## C10H14FeN4O12 (P-1), at 8 gigapascals
rVV10 results
remark: without LO-TO splitting
highest phonon wavenumber at q = 0 (without LO–TO splitting): 3409 cm^-1

## B3AlSb4 (Amm2)
r2SCAN results
remark: without LO-TO splitting
highest phonon wavenumber at q = 0 (without LO–TO splitting): 584 cm^-1

## luzonite Cu3AsS4
PET-OMAD-S (machine-learned potential) results
remark: without LO-TO splitting
highest phonon wavenumber at q = 0 (without LO–TO splitting): 324 cm^-1

## C12H12O4 (C2/m), at 4.5 gigapascals
r²SCAN+D3(BJ) results
remark: without LO-TO splitting
highest phonon wavenumber at q = 0 (without LO–TO splitting): 3266 cm^-1